{"formula": "Zn8Se3Te5", "sg": "Cm", "case": "neutral Se-on-Te antisite (site 3 of 5), 32-atom cell, from the pure elements", "xc": "DFT (PBEsol)", "formation energy [eV]": -0.50}